Computed values

With r2SCANh, we obtain for RbKCdO2 (I4mm) (+3% biaxial strain in the (001) plane) a calculated minimum vertical band gap of 2.774 eV and a 50th-percentile optical transition energy of 7.090 eV.

Calculations on MnRaSeO₆ (No. 149) (under an applied pressure of 6 GPa) with GGA-PBEsol yield a V/N of 13 Å3/atom.